Computed values

At the r2SCAN+rVV10 level, a ZrSi2(021)/YGa2(11-20) stack shows a work of separation W_sep of 2.24 J/m², a shortest nearest-neighbor distance across the interface of 2.35 Å and a contact potential difference V_CPD of 0.48 eV. At the r2SCAN+rVV10 level, a MgF2(100)/Ag2GeO3(011) stack shows a work of separation W_sep of 0.79 J/m², a shortest nearest-neighbor distance across the interface of 2.06 Å and an interface dipole of 1.36 eV. At the r2SCAN+rVV10 level, Pmmn Cu3Al(100) on P63/mcm Ta5N6(0001) shows a work of separation W_sep of 2.65 J/m², a shortest nearest-neighbor distance across the interface of 2.48 Å and a contact potential difference V_CPD of 0.96 eV. At the r2SCAN+rVV10 level, F-43m NbRuSb(110) on Fd-3m MgSc2S4(110) shows a work of separation W_sep of 1.54 J/m², a shortest nearest-neighbor distance across the interface of 2.34 Å and an interface dipole of 0.05 eV.